{"compound": "NaSn₂", "space_group": "P6/mmm", "method": "DFT-PBEsol", "logarithmic mean energy of the phonons that couple [meV]": 8.3, "London penetration depth without defects [nm]": 43, "coherence length without defects [nm]": 341, "spread of the superconducting gap over the Fermi surface [%]": 35, "product of λ and the phonons' mean square energy [meV²]": 71}